We ran r²SCAN-D4//ωB97X-D3(BJ) on the gas-phase reaction CoCp(CO) + Si(NH2)(OSiH3)3 → CoH(NHSi(OSiH3)3)Cp(CO) (second reactant: a molecular model of an amino group on oxide; surface modeled: silicon oxynitride) (remark: not checked against measurements) and found that its enthalpy barrier at 298 K with respect to the free reactants on the singlet potential energy surface is 22.5 kJ/mol.
When the gas-phase reaction MgCp2 + HF → MgCpF + CpH is calculated with CCSD(T)//PBE0-D3(BJ) (remark: not checked against measurements; the reactants first form a complex; the barrier from the reactants' complex may be much higher), the HTS − ΣH(separated reactants) at 298 K, one step is -16.2 kJ/mol.
We ran PBE0-D3(BJ)//ωB97X-D3(BJ) on the gas-phase ligand exchange Ni(CH2CHCH2)Cp + Zn(C2H5)2 → Ni(C2H5)Cp + Zn(CH2CHCH2)(C2H5) (remark: not checked against measurements; the saddle lies below the separated products) and found that its enthalpy barrier at 298 K with respect to the free reactants on the singlet potential energy surface is 6.2 kJ/mol.
We ran PBE0-D3(BJ) on the gas-phase reaction Ti(NEt2)4 + H2 → TiH(NEt2)3 + HNEt2 (remark: not checked against measurements) and found that its HTS − ΣH(separated reactants) at 298 K, one step is 103.2 kJ/mol and its Eyring activation entropy of one step at 298 K and 1 bar, with separated reactants as reference is -137 J/(mol K).
We ran PBE0-D3(BJ)//ωB97X-D3(BJ) on the gas-phase reaction Ru(chd)(CO)2 + Si(OH)3(Si(OH)3) → Ru(Si(OH)3)2(chd)(CO)2 (second reactant: a molecular model of an oxygen vacancy, which is an Si-Si bond; surface modeled: silica; chd: 1,3-cyclohexadiene) (remark: not checked against measurements) and found that its enthalpy barrier at 298 K with respect to the free reactants on the singlet potential energy surface is -18.7 kJ/mol.
When the gas-phase reaction P(tBu)3 → PH(tBu)2 + Me2C=CH2 is calculated with ωB97M(2)//PBE0-D3(BJ) (remark: not checked against measurements), the single-step barrier height in enthalpy at 298 K is 284.0 kJ/mol.
We ran ωB97M-V//PBE0-D3(BJ) on the gas-phase reaction SnCl3(NHiPr) → SnCl3(NH2) + propene (remark: not checked against measurements) and found that its single-step barrier height in enthalpy at 298 K is 302.6 kJ/mol, its one-step Gibbs energy of the transition state relative to the reactants at 298 K and 1 bar is 300 kJ/mol, its one-step Gibbs energy of the transition state relative to the reactants at 500 K and 1 bar is 299 kJ/mol and its one-step Gibbs energy of the transition state relative to the reactants at 700 K and 1 bar is 299 kJ/mol.
We ran PW6B95-D3(BJ)//ωB97X-D3(BJ) (ωB97X-V for some structures) on the gas-phase reaction WCl5 + SiH3NHSiH3 → W(N(SiH3)2)Cl4 + HCl (second reactant: a molecular model of an imide bridge; surface modeled: silicon nitride) (remark: not checked against measurements; strong spin-orbit coupling is left out) and found that its ΔH‡(298 K) relative to separated reactants on the doublet surface is 19.7 kJ/mol.